Simulation summary

crystal	space group	system	theory	average DOS within approximately ±0.4 eV of the Fermi level [states/eV per atom]
La2Cu4AlSn3	C222	Zn substituting for Sn (4-fold site), 1 in 9	DFT-HSE06	0.333
In4Ga3AlSe8	P-42m, tetragonal	-	DFT-PBEsol	0.123